According to r2SCAN+rVV10, Fr2SiSe4 (space group C2/m) has an E_f of -1.01 eV/atom.